reaction IrCp(CO)2* → IrCp(CO)* + CO* on Ir(211) precovered with 5.5 H per nm², 1.82 nm² cell / harmonic transition-state theory on r2SCAN+rVV10//rev-vdW-DF2 (remark: the same calculation in rev-vdW-DF2 missed its lab check on clean surfaces' barriers; an adsorbate's ring lies on the surface, and has nearly left its metal; may be too fast, as any rise to the separated fragments isn't counted) / log10 of the forward rate constant in s⁻¹ (200 °C) 12.4 / log10 of the forward rate constant in s⁻¹ (300 °C) 12.5 / log10 of the forward rate constant in s⁻¹ (400 °C) 12.6